Ca$_{3}$Pt$_{4}$Si$_{2}$ (space group C2/m, No. 12) / AM05 / density of electronic states g(E) within roughly 0.4 eV on either side of the Fermi level: 0.475 states/eV per atom
CaLa$_{3}$Pt$_{8}$ (space group R3m, No. 160), neutral lanthanum-on-platinum antisite (La$_{Pt}$) (site 4 of 4), 48 atoms/cell / r2SCAN+D3(BJ)-ATM+SOC / density of electronic states g(E) within roughly 0.4 eV on either side of the Fermi level: 0.490 states/eV per atom
NiHfAs$_{2}$ (space group P4/nmm, No. 129), (100) surface, thickness t = 3.8 Å / HSE06 (remark: doubtful: it includes the strain energy of another functional's geometry) / surface energy γ: 1.0 J m-2
La$_{2}$Cd$_{2}$PSbO$_{2}$ (space group P4mm, No. 99), sulfur dopant on an oxygen site (S$_{O}$), substituted fraction x = 1/8 / HSE06 / energy of substitution: 3.4 eV
MnGaGe (space group P4/nmm), Cd substituting for Ge, 1 in 8 / PBEsol / energy of substitution: 0.9 eV
Pb$_{2}$MgCdSn$_{2}$Se$_{6}$ (space group C2, No. 5) / LAK / median photon energy of the optical transitions: 3.245 eV
YRuO4 (space group P21/c), (001) surface, 3.6 Å film / r²SCAN / average nearest-neighbor distance: 1.888 Å / slab thickness d between the centres of the outermost atoms: 2.975 Å / min. internuclear distance: 1.788 Å
Mg$_{3}$Y$_{3}$Zn$_{2}$Al, (10-10) film, film thickness ~13 Å, plane indexed on the ordered lattice, Gd replacing the outermost Y atoms / PBEsol / density of electronic states g(E) within roughly 0.2 eV on either side of the Fermi level: 1.354 states/eV per atom / spin polarisation near the Fermi level: -39.03 % / largest single-site spin moment (m$_{max}$): 7.069 μ_B
Al2GeO5 (space group Cmcm) / PBEsol / electron band mass: 0.43 m_0
MoNi$_{2}$ (space group I4/mmm, No. 139), (001) surface, thickness t = 16.1 Å / r2SCAN+rVV10 (remark: doubtful: it includes the strain energy of another functional's geometry) / surface energy γ: 2.7 J m-2
Ca$_{3}$Ag$_{2}$Zn (space group Cmmm, No. 65), (100) surface, thickness t = 5.1 Å / r²SCAN / E$_{vac}$ − E$_{F}$: 2.7 eV
Sc$_{3}$Se$_{2}$S$_{2}$ (space group C2/m, No. 12), (110) surface, thickness t = 3.5 Å / rev-vdW-DF2 (remark: doubtful: a missing or small moment may come from starting with too little spin, or none) / density of electronic states g(E) within roughly 0.2 eV on either side of the Fermi level: 0.811 states/eV per atom
Hf$_{2}$VS$_{3}$Se$_{3}$ (space group Cm, No. 8), sheet, 2L / rVV10 / cleaving energy: 0.4 J m-2
Sc5Pd4Zn (space group P4/mmm) / PET-OMat-S (machine-learned potential) / heat of formation: -0.8 eV/atom
CoNiSi$_{2}$ (space group P2$_{1}$, No. 4) / MACE-MPA-0 (machine-learned potential) / cell volume per atom: 11 Å³ per atom
CuBSSe (space group Cc), P substituting for S, 1 in 10 / r²SCAN / unit-cell parameter a: 7.276 Å / b-axis length: 7.280 Å / lattice parameter c: 5.862 Å / average of the 2 shortest interatomic distances from the doping site: 1.948 Å / change in cell volume per atom: 0.216 %
WMo$_{2}$Se$_{4}$Te$_{2}$, sheet / HSE12 / theoretical largest eigenvalue gap in the neighborhood of the Fermi level: 2.121 eV / theoretical energy separation between the highest filled and lowest empty states: 2.121 eV
Sr$_{2}$Cu$_{3}$O$_{5}$ (space group Cmmm, No. 65) / HSE06 (remark: doubtful: it includes the strain energy of another functional's geometry) / heat of formation: -1.4 eV/atom
MgHg$_{2}$Te$_{3}$ (space group Imm2, No. 44), (010) surface, thickness t = 13.8 Å / LAK / electron affinity: 4.2 eV
TaRhNi$_{2}$ (space group P4/mmm, No. 123) / HSE06 / theoretical band-gap energy: 0.0 eV
Sc$_{5}$In$_{2}$GaN$_{8}$ (space group Cm, No. 8), neutral nitrogen vacancy (V$_{N}$) (site 6 of 8), 32-atom host supercell, chemical potentials taken from the elemental phases / LDA (remark: doubtful: it includes the strain energy of another functional's geometry) / E$_{f}$: 2.9 eV
Sr$_{3}$Mg$_{2}$ (space group P4/mmm, No. 123), neutral strontium vacancy (V$_{Sr}$) (site 1 of 4), 40-atom simulation cell, Mg-rich chemical potentials / SevenNet-0 (machine-learned potential) / E$_{f}$: 0.9 eV
TaCrGaC (space group P$\bar{3}$m1, No. 164) / r2SCAN+rVV10 (remark: doubtful: it includes the strain energy of another functional's geometry) / heat of formation: -0.3 eV/atom
V$_{8}$Cr (space group I4/mmm, No. 139), (101) surface, thickness t = 11.1 Å / r²SCAN / surface energy γ: 2.9 J m-2
Sr$_{4}$RuGaO$_{8}$ (space group Cmmm, No. 65), neutral strontium vacancy (V$_{Sr}$) (site 1 of 2), 28-atom host supercell, chemical potentials taken from the elemental phases / SevenNet-0 (machine-learned potential) (remark: not the ground state) / E$_{f}$: 6.6 eV
PbFCl-type NdSF, (001) surface, thickness t = 13.6 Å / r²SCAN (remark: doubtful: the cell isn't fully relaxed) / largest single-site spin moment (m$_{max}$): 2.992 μ_B
CrPt$_{4}$ (space group C2/m, No. 12) / PBEsol / unit-cell parameter a: 8.657 Å / b-axis length: 3.863 Å / lattice parameter c: 6.120 Å
sodium gallate (space group I$\bar{4}$2d, No. 122), (110) surface, thickness t = 7.3 Å / SCAN (remark: doubtful: it includes the strain energy of another functional's geometry) / surface energy γ: 1.3 J m-2
A15 Nb3Ge (space group Pm-3n), Co substituting for Ge, 1 in 8 / SevenNet-l3i5 (machine-learned potential) / energy of substitution: 0.6 eV
AgPbSeF (space group P4/nmm, No. 129), (101) surface, thickness t = 11.2 Å / PBEsol / electron affinity: 4.1 eV
Co$_{3}$Si (space group Cmcm, No. 63), (100) surface, thickness t = 9.3 Å / r²SCAN / density of electronic states g(E) within roughly 0.2 eV on either side of the Fermi level: 0.769 states/eV per atom / spin polarisation near the Fermi level: -41.04 % / largest single-site spin moment (m$_{max}$): 1.886 μ_B
Ta$_{2}$RuFe$_{3}$ (space group P6$_{3}$/mmc, No. 194) / r²SCAN / cell volume per atom: 14 Å³ per atom